Computed values

| Formula | Space group | Case | Functional | Remark | Result |
|---|---|---|---|---|---|
| GeMoO4(100) | I41md | - | DFT (r2SCAN) | - | WF 5.1 eV |
| Cu3TeSe4 | Cmmm | - | r2SCAN+rVV10, from the optical spectrum | - | free-carrier plasma energy 4.92 eV |
| Y3IrO | Cmcm | - | DFT (r2SCAN) | - | shear elastic modulus 41 GPa; modulus of elasticity in tension 108 GPa |
| Pb2MgTeO6 | Fm-3m | - | hybrid DFT (HSE06) | - | calculated bandgap energy 4.1 eV |
| lithiowodginite (LiTa3O8) | - | (010) face | DFT (r2SCAN) | - | surface energy 1.2 J m-2 |
| Cr2SiO4 | Fddd | - | Boltzmann equation in r2SCAN+rVV10 | without scattering by spins | ratio of maximum to minimum directional lattice thermal conductivity at room temperature from the Boltzmann transport equation with the r2SCAN functional 3.02; lattice thermal conductivity along the least conductive direction at room temperature (BTE, r2SCAN) 7.86 W m⁻¹ K⁻¹; κl,avg (300 K, phonon BTE, r2SCAN) 16.69 W m⁻¹ K⁻¹ |
| CsUNbO6 | P21/c | - | DFT (r2SCAN) | - | magnetization M 0.0 μB/atom |
| SrPdIn | Pnma | - | DFT (r2SCAN) | - | average volume per atom 25 Å^3/atom |